Simulation summary

Task: estimate the transition-state theory on PBEsol with r²SCAN+rVV10's prefactor result for Au/Pt(100), single adatom at a close-packed step (remark: the same calculation in r2SCAN+rVV10 missed its lab check on barriers).
Answer: interlayer mass-transport rate per path, hopping mechanism, downward, at 25 °C 2.9 s⁻¹, interlayer mass-transport rate per path, hopping mechanism, downward, at 100 °C 700 s⁻¹, interlayer mass-transport rate per path, hopping mechanism, downward, at 250 °C 360000 s⁻¹ and interlayer mass-transport rate per path, hopping mechanism, downward, at 400 °C 1.1e+07 s⁻¹

Q: What does transition-state theory on r²SCAN+rVV10 give for an adsorbed Bi monomer at a type-B step (triangular microfacet) on Al(111) (remark: this method missed its lab check on barriers)?
A: The interlayer mass-transport rate per path, hopping mechanism, downward, at 25 °C is 160000 s⁻¹, the interlayer mass-transport rate per path, hopping mechanism, downward, at 100 °C is 3.9e+06 s⁻¹, the interlayer mass-transport rate per path, hopping mechanism, downward, at 250 °C is 1.5e+08 s⁻¹ and the interlayer mass-transport rate per path, hopping mechanism, downward, at 400 °C is 1.1e+09 s⁻¹.

Task: estimate the transition-state theory on r²SCAN+rVV10 result for Mg/Cu(100), single adatom at a close-packed step (remark: this method missed its lab check on barriers).
Answer: interlayer mass-transport rate per path, hopping mechanism, downward, at 25 °C 3300 s⁻¹, interlayer mass-transport rate per path, hopping mechanism, downward, at 100 °C 240000 s⁻¹, interlayer mass-transport rate per path, hopping mechanism, downward, at 250 °C 3e+07 s⁻¹ and interlayer mass-transport rate per path, hopping mechanism, downward, at 400 °C 4.5e+08 s⁻¹

Task: estimate the transition-state theory on r²SCAN+rVV10 with PBEsol's prefactor result for a single Al adatom at an A step (with a square microfacet) of Hf(0001) (remark: this method missed its lab check on barriers; the slab's magnetism may be an artefact).
Answer: interlayer mass-transport rate per path, hopping mechanism, downward, at 25 °C 1.1e-06 s⁻¹, interlayer mass-transport rate per path, hopping mechanism, downward, at 100 °C 0.0063 s⁻¹, interlayer mass-transport rate per path, hopping mechanism, downward, at 250 °C 120 s⁻¹ and interlayer mass-transport rate per path, hopping mechanism, downward, at 400 °C 29000 s⁻¹

Q: What does transition-state theory on PBEsol give for a single Pt adatom at an A step (with a square microfacet) of Zr(0001) (remark: the same calculation in r2SCAN+rVV10 missed its lab check on barriers)?
A: The interlayer mass-transport rate per path, hopping mechanism, downward, at 25 °C is 8.9e-11 s⁻¹, the interlayer mass-transport rate per path, hopping mechanism, downward, at 100 °C is 2.8e-06 s⁻¹, the interlayer mass-transport rate per path, hopping mechanism, downward, at 250 °C is 0.37 s⁻¹ and the interlayer mass-transport rate per path, hopping mechanism, downward, at 400 °C is 250 s⁻¹.

Task: estimate the transition-state theory on RPBE with r²SCAN+rVV10's prefactor result for a single Zn adatom at an A step (with a square microfacet) of Au(111) (remark: the same calculation in r2SCAN+rVV10 missed its lab check on barriers).
Answer: interlayer mass-transport rate per path, hopping mechanism, downward, at 25 °C 8.5e+10 s⁻¹

Q: What does transition-state theory on PBEsol give for Zn/Ta(110), single adatom at a close-packed step (remark: the same calculation in r2SCAN+rVV10 missed its lab check on barriers)?
A: The interlayer mass-transport rate per path, hopping mechanism, downward, at 25 °C is 320000 s⁻¹, the interlayer mass-transport rate per path, hopping mechanism, downward, at 100 °C is 7.1e+06 s⁻¹, the interlayer mass-transport rate per path, hopping mechanism, downward, at 250 °C is 2.4e+08 s⁻¹ and the interlayer mass-transport rate per path, hopping mechanism, downward, at 400 °C is 1.7e+09 s⁻¹.

Q: What does transition-state theory on RPBE with PBEsol's prefactor give for one Fe adatom at the A step of Ru(0001), the step with a square microfacet (remark: the same calculation in r2SCAN+rVV10 missed its lab check on barriers)?
A: The interlayer mass-transport rate per path, hopping mechanism, downward, at 25 °C is 3200 s⁻¹, the interlayer mass-transport rate per path, hopping mechanism, downward, at 100 °C is 200000 s⁻¹, the interlayer mass-transport rate per path, hopping mechanism, downward, at 250 °C is 2.3e+07 s⁻¹ and the interlayer mass-transport rate per path, hopping mechanism, downward, at 400 °C is 3.2e+08 s⁻¹.

Q: What does transition-state theory on r²SCAN+rVV10 give for one Sn adatom at the A step of Ir(111), the step with a square microfacet (remark: this method missed its lab check on barriers; only a scale, as the barrier is under 3 kT)?
A: The interlayer mass-transport rate per path, hopping mechanism, downward, at 400 °C is 1.1e+11 s⁻¹.

Task: estimate the transition-state theory on PBEsol result for one Pd adatom at the A step of Rh(111), the step with a square microfacet (remark: the same calculation in r2SCAN+rVV10 missed its lab check on barriers).
Answer: interlayer mass-transport rate per path, hopping mechanism, downward, at 25 °C 120 s⁻¹, interlayer mass-transport rate per path, hopping mechanism, downward, at 100 °C 13000 s⁻¹, interlayer mass-transport rate per path, hopping mechanism, downward, at 250 °C 2.8e+06 s⁻¹ and interlayer mass-transport rate per path, hopping mechanism, downward, at 400 °C 5.5e+07 s⁻¹

Q: What does transition-state theory on RPBE with PBEsol's prefactor give for an adsorbed Hf monomer at a type-B step (triangular microfacet) on Pd(111) (remark: the same calculation in r2SCAN+rVV10 missed its lab check on barriers; the adatom is metastable, as it's lower once it enters or rearranges the surface; the slab's magnetism may be an artefact)?
A: The interlayer mass-transport rate per path, hopping mechanism, downward, at 25 °C is 7.5e-10 s⁻¹, the interlayer mass-transport rate per path, hopping mechanism, downward, at 100 °C is 1.4e-05 s⁻¹, the interlayer mass-transport rate per path, hopping mechanism, downward, at 250 °C is 0.96 s⁻¹ and the interlayer mass-transport rate per path, hopping mechanism, downward, at 400 °C is 470 s⁻¹.